First-principles data

* tetragonal ordered Hg0.25Cd0.75Te in I-42m: r²SCAN shear elastic modulus 14 GPa, tensile modulus 38 GPa
* monoclinic Al5V4 in C2/m, (310) slab: r²SCAN work function Φ 4.38 eV